First-principles data

WC predicts that GaInIr2 (P4/mmm) has an electronic density of states near the Fermi level (within about 0.2 eV) of 0.320 states/eV per atom and a mean magnitude of the group velocity on the Fermi surface of 7.740 10⁵ m/s.
LDA predicts that SnPt5Si (P4/mmm) has an electronic density of states near the Fermi level (within about 0.2 eV) of 0.150 states/eV per atom.
LDA predicts that GaZnNiLa (R3m) has an electronic density of states near the Fermi level (within about 0.2 eV) of 0.779 states/eV per atom and a mean magnitude of the group velocity on the Fermi surface of 3.265 10⁵ m/s.
r²SCAN predicts that AlAg4Sc (F-43m) (fixed ScCu4Al cell) has an electronic density of states near the Fermi level (within about 0.2 eV) of 0.223 states/eV per atom.
vdW-DF3-opt1 predicts that Sc2MgZn (P4/mmm) has an electronic density of states near the Fermi level (within about 0.2 eV) of 1.040 states/eV per atom.
PBEsol gives PtCa2LaBa (P4/mmm) an electronic density of states near the Fermi level (within about 0.2 eV) of 0.822 states/eV per atom, a shear modulus (VRH average) of 16.79 GPa, a Hill-averaged Young's modulus of 43.03 GPa, a stiffness matrix element C11 of 56.14 GPa, a stiffness matrix element C12 of 14.19 GPa and a stiffness matrix element C13 of 18.55 GPa.
r²SCAN gives Au5MgAs (P4/mmm) (fixed MgPt5As cell) (remark: doubtful) an electronic density of states near the Fermi level (within about 0.2 eV) of 0.249 states/eV per atom.
r²SCAN-L gives ZnFeSb (P4/nmm) an electronic density of states near the Fermi level (within about 0.2 eV) of 0.633 states/eV per atom.
PBEsol gives Cu3PdLa2 (Pmm2) an electronic density of states near the Fermi level (within about 0.2 eV) of 0.658 states/eV per atom, a shear modulus (VRH average) of 17.46 GPa, a Hill-averaged Young's modulus of 48.85 GPa, an orientationally averaged unscreened plasma frequency of 4.467 eV, a directionally averaged resistivity–mean free path product of 12.29 10⁻¹⁶ Ω m² and a polycrystalline Poisson's ratio ν (Hill average) of 0.399.
LDA predicts that SnIn2AgAu2 (P-4m2) (under biaxial strain of -1.5% in the (001) plane) has an electronic density of states near the Fermi level (within about 0.2 eV) of 0.331 states/eV per atom.
rSCAN predicts that TaGe2 (P6222) has an electronic density of states near the Fermi level (within about 0.2 eV) of 0.360 states/eV per atom.
PBEsol gives dimanganese nitride (Mn2N) (P6_3/mmc) (at p = 6 GPa) an electronic density of states near the Fermi level (within about 0.2 eV) of 0.833 states/eV per atom.
rMS-RPBEl gives Zr3Rh2AuAl3 (P-62m) (remark: doubtful: the average over energy may be far from the value at the Fermi level itself, and can even change the other way) an electronic density of states near the Fermi level (within about 0.2 eV) of 0.380 states/eV per atom.
PBEsol gives SnAg2Ba (R-3m) an electronic density of states near the Fermi level (within about 0.2 eV) of 0.334 states/eV per atom, a mean magnitude of the group velocity on the Fermi surface of 6.966 10⁵ m/s, a shear modulus (VRH average) of 21.21 GPa, a Hill-averaged Young's modulus of 54.67 GPa, a stiffness matrix element C11 of 96.59 GPa and a stiffness matrix element C12 of 39.74 GPa.
rev-vdW-DF2 gives Ni3W (Pm-3m) an electronic density of states near the Fermi level (within about 0.2 eV) of 1.593 states/eV per atom, a mean magnitude of the group velocity on the Fermi surface of 1.778 10⁵ m/s, a spin polarization near the Fermi level of 36.49 % and a maximum spin magnetic moment on a single atom of 0.769 Bohr magnetons.
HSE06 gives Ca2N2F (C2/c) (fixed Ba2N2F cell) an electronic density of states near the Fermi level (within about 0.2 eV) of 0.163 states/eV per atom.
rMS-RPBEl predicts that MgLa2Y (P4mm) has an electronic density of states near the Fermi level (within about 0.2 eV) of 1.297 states/eV per atom and a mean magnitude of the group velocity on the Fermi surface of 2.723 10⁵ m/s.
vdW-DF2 gives GaAu2Sr (R-3m) (remark: doubtful: it relaxed to a cell whose proportions differ from the given one's by over 8%) an electronic density of states near the Fermi level (within about 0.2 eV) of 0.467 states/eV per atom, a mean magnitude of the group velocity on the Fermi surface of 6.224 10⁵ m/s, a shear modulus (VRH average) of 14.02 GPa, a Hill-averaged Young's modulus of 37.73 GPa, a polycrystalline Poisson's ratio ν (Hill average) of 0.345 and an isotropic aggregate V_P of 2.662 km/s.
LDA predicts that CaCo2O6 (P-31m) (on the lattice of CaIr2O6) has an electronic density of states near the Fermi level (within about 0.2 eV) of 0.583 states/eV per atom, a spin polarization near the Fermi level of -90.88 % and a maximum spin magnetic moment on a single atom of 1.146 Bohr magnetons.
r²SCAN+SOC gives CuTi2ZrN (P4/mmm) an electronic density of states near the Fermi level (within about 0.2 eV) of 0.713 states/eV per atom.
HSE06 gives W3Ag (Immm) an electronic density of states near the Fermi level (within about 0.2 eV) of 0.514 states/eV per atom and a mean magnitude of the group velocity on the Fermi surface of 4.996 10⁵ m/s.
HSE06 gives PbMn3 (Pm-3m) (remark: not the ground state) an electronic density of states near the Fermi level (within about 0.2 eV) of 0.532 states/eV per atom, a spin polarization near the Fermi level of -54.01 % and a maximum spin magnetic moment on a single atom of 4.535 Bohr magnetons.
HSE12s+SOC predicts that TaWGe2Si2 (Cm) has an electronic density of states near the Fermi level (within about 0.2 eV) of 0.204 states/eV per atom.
TPSS gives Si4C3Ge (P-43m) (under biaxial strain of -0.5% in the (001) plane) an electronic density of states near the Fermi level (within about 0.2 eV) of 0.139 states/eV per atom.
r²SCAN predicts that Hf2VRu (P4/mmm) (remark: not the ground state) has an electronic density of states near the Fermi level (within about 0.2 eV) of 0.529 states/eV per atom, a mean magnitude of the group velocity on the Fermi surface of 3.149 10⁵ m/s, a spin polarization near the Fermi level of -60.86 %, a maximum spin magnetic moment on a single atom of 2.204 Bohr magnetons, an orientationally averaged unscreened plasma frequency of 3.616 eV and an ab-plane unscreened plasma frequency of 3.774 eV.
HSE06 gives Sc4Ir2Au (R-3m) an electronic density of states near the Fermi level (within about 0.2 eV) of 0.403 states/eV per atom.
WC gives AuCu (P6/mmm) an electronic density of states near the Fermi level (within about 0.2 eV) of 0.328 states/eV per atom.
MVS gives CuAgPtHf (I-4m2) (fixed HfPtPdCu cell) an electronic density of states near the Fermi level (within about 0.2 eV) of 0.408 states/eV per atom and a mean magnitude of the group velocity on the Fermi surface of 3.370 10⁵ m/s.
HSE06 gives Mo3Ta4 (R-3m) an electronic density of states near the Fermi level (within about 0.2 eV) of 0.661 states/eV per atom.
LDA predicts that Ga4V2Sc (I4/mmm) has an electronic density of states near the Fermi level (within about 0.2 eV) of 0.516 states/eV per atom.
LAK gives TaWS2Se2 (P3m1) (+3% biaxial strain in the (0001) plane) an electronic density of states near the Fermi level (within about 0.2 eV) of 0.430 states/eV per atom.
GAM gives MoYRa2O6 (Fm-3m) (under biaxial strain of -0.75% in the (001) plane) an electronic density of states near the Fermi level (within about 0.2 eV) of 0.449 states/eV per atom, a ΔE vs. the undeformed cell of 1.698 meV per atom and a mean biaxial stress (tension positive) of -1.975 GPa.